r²SCAN+SOC gives the (101) surface of V4WRu (P4/mmm, no. 123) (11.3 Å thick) a calculated band gap of 0.00 eV. HSE06+D3(BJ) gives HfTiSnS6 (P1) a calculated band gap of 1.25 eV. HSE06+D3 predicts that a two-dimensional structure of InGeS3 (P-31m, no. 162) (number of layers: 2) has a calculated band gap of 2.47 eV. r²SCAN+SOC gives the (010) surface of ScHfGe4 (Amm2, no. 38) (5.7 Å thick) a calculated band gap of 0.00 eV. HSE predicts that Mg3CuAl3Ge2 (P-62m, no. 189) has a calculated band gap of 0.00 eV. HSE predicts that YNp3H8 (Pm-3m, no. 221) has a calculated band gap of 0.00 eV. HSE gives the (110) surface of HfZrRuRh (F-43m) (9.1 Å film) a calculated band gap of 0.00 eV. HSE predicts that the (100) surface of HfPd2Cu (I4/mmm, no. 139) (7.9 Å thick) has a calculated band gap of 0.00 eV.